Simulation summary

| Crystal | Space group | System | Theory | Remark | Result |
|---|---|---|---|---|---|
| InS₃Sb | Pnma, no. 62 | antisite sulfur on the antimony sublattice | r2SCAN+rVV10 with HSE06 band edges | - | number of unpaired spins in charge state +1 0.00; number of unpaired spins in charge state 0 1; number of unpaired spins in charge state -1 0.00 |
| 2H-silicon carbide | P6₃mc, no. 186 | titanium at the silicon position, at the defect's most favorable μ limit | r2SCAN with HSE06 band edges | - | formation energy E_f of the defect with charge 0 for a Fermi level at the top of the valence band 2.31 eV; formation energy E_f of the defect with charge -1 for a Fermi level at the top of the valence band 5.40 eV; formation energy E_f of the defect with charge -2 for a Fermi level at the top of the valence band 9.21 eV |
| fluorite-type AuIn₂(100) | - | terminated by half a plane of Au, with 2 In beneath | r2SCAN | - | E_vac − E_F 4.35 eV |
| CsGaTe2 | C2/c | (001) surface, ending in 2 Te over Cs, from the bulk band edges | HSE06 | - | electron affinity 2.34 eV |
| alpha-germanium telluride | - | antisite tellurium on the germanium sublattice | r2SCAN+rVV10 with HSE06 band edges | further charges may be stable | charge-state transition level (2+/1+) referenced to the VBM 0.21 eV; charge-state transition level (2+/1+) under the CBM 0.52 eV; charge-state transition level (1+/0) referenced to the VBM 0.21 eV; charge-state transition level (1+/0) under the CBM 0.52 eV |
| calcite-type magnesium carbonate | - | interstitial lithium | r2SCAN with HSE06 band edges | further charges may be stable | number of unpaired spins in charge state +1 0.00; number of unpaired spins in charge state 0 1 |
| wurtzite zinc oxide | - | copper–nitrogen defect pair (Cu_Zn–N_O) | HSE06 | - | association energy for (Cu_Zn-N_O)²⁺ formed from Cu_Zn⁰ + N_O²⁺ (positive means attraction) 1.26 eV; association energy for (Cu_Zn-N_O)⁰ formed from Cu_Zn⁰ + N_O⁰ (positive means attraction) 0.43 eV; association energy for (Cu_Zn-N_O)¹⁻ formed from Cu_Zn⁰ + N_O¹⁻ (positive means attraction) 0.31 eV |
| yttrium aluminum oxide (Y₆Al₂O) | Fm3̄m, no. 225 | (100) surface plane, Y₄O-terminated, with Y₂Al₂ beneath | r2SCAN | - | E_vac − E_F 3.23 eV |